First-principles data

Within PBEsol, trigonal O6SeSnZn (P312) (remark: doubtful) is found to have a hole mass (harmonic mean over directions) of 3.527 m_e.